compound  method  energy relative to the starting structure [eV]
In2O3: In2O3 with 3 O and 1 H added, in charge state −1, structure 094b22  r2SCAN  -0.20